{"formula": "Hf2TiCN2", "sg": "Imm2", "case": "(010) surface, 6.8 Å film", "xc": "r2SCAN", "workfunction [eV]": 2.6}